Crystal; Space group; Method; Result
HfTi3Ga2N2; P3m1; PBEsol+DMFT; computed band gap 0.00 eV
TaLiO2; No. 194; PBEsol; formation energy -2.49 eV per atom